First-principles data

1. reaction Ta((CH3)3CN)(NH2)* → Ta((CH3)3CN)* + NH2* on N-terminated ε-TaN(10-11): harmonic transition-state theory on r²SCAN+rVV10//rev-vdW-DF2 (remark: the same calculation in rev-vdW-DF2 missed its lab check on barriers) 200 °C forward rate constant, log10(k/s⁻¹) 1.8, 300 °C forward rate constant, log10(k/s⁻¹) 3.8, 400 °C forward rate constant, log10(k/s⁻¹) 5.2, log10 of the reverse reaction rate per site in s⁻¹ at unit coverages and 300 °C 6.1
2. orthorhombic TiSi$_{2}$ (#70), substitutional Co on the Ti site, with a the shortest axis and c the longest: RPBE + defect scattering theory (remark: not checked against measurements) isotropic average of the dilute-limit defect resistivity per at.% 36.1 μΩ cm per at.%
3. the reaction SiH3N(CH3)2* → SiH2N(CH3)2* + H* on Si-terminated IrSi(011) (axes b < a < c): harmonic transition-state theory on optB88-vdW//rev-vdW-DF2 (remark: the same calculation in rev-vdW-DF2 missed its lab check on barriers; it probably has a faster way to split; the saddle is mainly another motion than the bond's breaking) log10 of the reverse reaction rate per site in s⁻¹ at unit coverages and 300 °C 0.7, log₁₀ of the surface reaction probability per collision from the gas phase at 300 °C 0.0
4. amorphous Al2O3 with 7.2 F per nm², reaction Al* + 3 F* + HCl(g) → Al vacancy + AlF2Cl(g) + HF(g) at a top Al atom (originally bonded to 2 O and 2 F), 1.11 nm² cell: ωB97M-V//r²SCAN+rVV10 (remark: r2SCAN+rVV10 missed its lab check on which materials etch; one patch of a glass that a learned potential made; the surface is metastable, as it has a lower form) net reaction energy per atom removed 3.37 eV
5. amorphous 1:3:6 indium-gallium-zinc oxide, Ga atom (bonded to 4 O; 3.54 Å from the defect) at an O vacancy (charge 0; the missing O was bonded to 1 In, 1 Ga and 1 Zn; nearest metals Ga at 1.7 Å, In at 1.8 Å, Zn at 2.5 Å, Zn at 3.3 Å and Zn at 3.5 Å): r²SCAN (remark: such values missed their lab check; a learned potential made the glass) nuclear quadrupole coupling constant C_Q of ⁷¹Ga 15.2 MHz, asymmetry parameter η of the electric field gradient tensor 0.12
6. diamond(111), with one H on each top C atom, etch step (*C)3CH + H2O(g) → (*C)3C(OH) + H2(g) (H2O replacing H), 0.88 nm² cell: r²SCAN+rVV10 interatomic C-O distance in the activated complex (bond made by the reaction) 2.65 Å, H-H distance at the transition state (a bond that the reaction forms) 1.34 Å, interatomic O-H distance in the activated complex (bond cleaved by the reaction) 1.02 Å, interatomic C-H distance in the activated complex (bond cleaved by the reaction) 3.55 Å, minimum possible magnitude of the TS imaginary frequency 119 cm-1
7. hexagonal ZrB$_{2}$ (#191), AlB2-type structure, in shear on (10-10) along [0001], other stresses relaxed: r²SCAN (remark: past the peak, where the crystal may have given way) stored elastic energy under 27.6% shear deformation 527.6 meV/atom
8. In-Zn-O in the amorphous phase (In:Zn at. ratio 1:2), Zn atom (neighbours O at 1.93, 1.99 and 2.02 Å; nearest metal In at 2.80 Å; 1.91 Å from the defect) at an O vacancy (charge +1; the missing O was bonded to 4 Zn; nearest metals Zn at 1.9 Å, Zn at 1.9 Å, Zn at 2.0 Å, Zn at 2.4 Å and Zn at 3.4 Å): HSE06 on r²SCAN geometries (remark: not checked against measurements; a learned potential made the glass; it may ionize in a larger cell; the isotropic part lacks core polarization; this form is never the stable one in HSE06) isotropic part of the ⁶⁷Zn hyperfine interaction 114 MHz, principal value of A(⁶⁷Zn) with the smallest magnitude 108 MHz, intermediate-magnitude principal component of the zinc-67 hyperfine interaction 111 MHz, largest-magnitude ⁶⁷Zn A-tensor principal component 124 MHz